Computed values

| crystal | symmetry | system | method | result |
|---|---|---|---|---|
| sinoite (disilicon dinitride oxide) | - | Fe substituting for Si, charge -2, spin 2, about C1 symmetry, nucleus: N with 2 Si at 1.64 Å and 1 Fe at 1.98 Å, 1.98 Å from the atom with the most spin, mean of 2 alike | PBEsol on HSE06 geometries | isotropic ¹⁴N hyperfine coupling a 2.98 MHz; axial ¹⁴N hyperfine coupling b (A∥ = a + 2b) 0.61 MHz; quadrupole coupling eQVzz/h of ¹⁴N 0.99 MHz; net spin on the atom (in its Voronoi cell) 0.095 electrons |
| aluminum nitride | - | antisite Al on the N sublattice, charge 0, spin 1, about C3v symmetry, nucleus: N with 4 Al at 1.85 to 1.90 Å, 3.1 Å from the atom with the most spin, mean of 3 alike | DD-PBE0 on HSE06 geometries | isotropic ¹⁴N hyperfine coupling a 1.24 MHz; axial ¹⁴N hyperfine coupling b (A∥ = a + 2b) 0.40 MHz; quadrupole coupling eQVzz/h of ¹⁴N -0.88 MHz; net spin on the atom (in its Voronoi cell) 0.015 electrons |
| gallium nitride | - | Fe in an interstitial position, charge +1, spin 3/2, about C3v symmetry, nucleus: N with 4 Ga at 1.94 to 2.09 Å and 1 Fe at 2.11 Å, 2.11 Å from the atom with the most spin, mean of 3 alike | hybrid DFT (HSE06) | isotropic ¹⁴N hyperfine coupling a 3.93 MHz; axial ¹⁴N hyperfine coupling b (A∥ = a + 2b) 0.42 MHz; quadrupole coupling eQVzz/h of ¹⁴N 0.43 MHz; field-gradient asymmetry η 0.53; net spin on the atom (in its Voronoi cell) 0.030 electrons; net s spin on the atom (in its PAW sphere) 0.004 electrons |
| alpha-quartz SiO2 | P3221 | N on O's site next to Sn on Si's site, charge 0, spin 1/2, about C1 symmetry, nucleus: N with 1 Si at 1.71 Å and 1 Sn at 1.99 Å, part of the defect and with the most spin | PBEsol on HSE06 geometries | isotropic ¹⁴N hyperfine coupling a 16.2 MHz; axial ¹⁴N hyperfine coupling b (A∥ = a + 2b) 37.9 MHz; quadrupole coupling eQVzz/h of ¹⁴N 4.57 MHz; net spin on the atom (in its Voronoi cell) 0.861 electrons |